Computed values

| crystal | case | theory | remark | offset of the solid's Fermi-referenced Ru 3d binding energy from the vacuum-referenced Ru 3d ionization energy of gaseous RuO4 [eV] |
|---|---|---|---|---|
| Ru(0001)/a-SiO2/Ru(0001) stack with 1.1 extra O atoms per nm² | mean line of the regular Ru atoms inside the electrode in a stack | LAK ΔSCF on r²SCAN geometries | one small model of the interface | -15.22 |